First-principles data

1. WTiO<sub>5</sub>(100) in #31, film thickness 5.7 Å: MACE-MPA-0 (machine-learned potential) E<sub>surf</sub> 0.59 J m-2
2. Hf<sub>2</sub>GeSiTe<sub>2</sub> in #115, neutral oxygen interstitial, vs. pure elements, 24 atoms/cell: r2SCAN (remark: doubtful: it relaxed to a cell whose proportions differ from the given one's by over 8%) defect formation enthalpy ΔH<sub>f</sub> -2.55 eV
3. Pt5Au3Ag2 in P1: PET-OMat-S (machine-learned potential) mean atomic volume 16.6 Å3/atom
4. TiWSi4 in F222, neutral Si vacancy (next to 9 Si, 3 Ti and 2 W), 36-atom cell: PW91 electronic density of states near the Fermi level (within about 0.4 eV) 0.335 states/eV per atom